Task: estimate the r²SCAN+U result for NiLa2Ba2Te2O12 (R-3).
Answer: energy above the hull (EAH) 0.0 meV per atom, mass density 6.76 g/cm^3 and formation energy per atom including spin-orbit coupling -2.504 eV atom⁻¹

Q: What does r²SCAN+rVV10 give for AuKTe (Pmma)?
A: The Au–Te nearest-neighbor distance is 2.63 Å and the K–Au nearest-neighbor distance is 3.50 Å.

Task: estimate the DFT-HSE06 result for Mo2SmCsO8 (P-3m1) (remark: 4f levels left out).
Answer: calculated minimum direct band gap 5.59 eV

Task: estimate the r²SCAN+U+rVV10 shifted to the HSE06 gap result for VIBr (P21/m).
Answer: threshold energy for direct absorption of 1 per micrometer 3.85 eV, calculated energy difference ΔE (absorption onset minus band gap) 0.00 eV, threshold energy for direct absorption of 10 per micrometer 4.15 eV, absorption coefficient at 589 nm from direct transitions 0.00 per μm and ideal solar cell efficiency η (thickness L = 0.5 μm, direct absorption) 0.1 %